amorphous InGaZnO4, Zn atom (bonded to 4 O; 3.11 Å from the defect) at an O vacancy holding one H (charge +1; as H on metal; the missing O was bonded to 1 In and 2 Ga; nearest metals Ga at 1.9 Å, Ga at 2.1 Å, In at 2.3 Å, Zn at 2.8 Å and Zn at 3.1 Å) by DFT-r2SCAN (remark: such values missed their lab check; a learned potential made the glass; includes a lasting rearrangement of the glass) => ⁶⁷Zn NMR quadrupolar coupling parameter C_Q -25.7 MHz, electric field gradient asymmetry parameter 0.67
amorphous SiO2 with 4.1×10¹⁴ OH/cm², (cyclopentadienyl)tris(dimethylamido)hafnium adsorbed on a full inhibitor layer of 1,3-dimethylimidazol-2-ylidene (bound by IMe + H* → C5H9N2*; 0.7 per nm²), in-plane cell area 1.45 nm² by rev-vdW-DF2//r²SCAN+rVV10 (remark: not checked against measurements; one patch of a glass that a learned potential made; the slab has a lower form) => adsorption energy for molecular (undissociated) adsorption, negative if favourable -0.54 eV
reaction Ta((CH3)3CN)(N(CH3)2)3(NH)* → Ta((CH3)3CN)(N(CH3)2)3* + NH* on N-terminated ε-TaN(10-11) by r²SCAN+rVV10//rev-vdW-DF2 (remark: the same calculation in rev-vdW-DF2 missed its lab check; the saddle has no imaginary mode on a rigid slab; the barrier may be too low, as DFT didn't follow the whole path) => ETS − EIS, with the adsorbed reactant as initial state 0.22 eV
amorphous InGaO_x (In/Ga = 1/5), O atom (bonded to 1 In and 2 Ga; 2.70 Å from the defect) at interstitial H (charge -1; as H on metal; nearest metals Ga at 1.7 Å, Ga at 1.8 Å, Ga at 2.3 Å, Ga at 2.8 Å and In at 3.3 Å) by DFT-r2SCAN (remark: not checked against measurements; a learned potential made the glass; usually not the lowest form at this charge; without the cell's charged background, about 0.2 eV higher per unit of positive charge; with the core hole its sign may differ) => O 1s binding energy shift without final-state effects, relative to the O average in the defect-free film -0.27 eV, ΔEB(O 1s, initial state) with respect to the same site in the defect-free cell -0.36 eV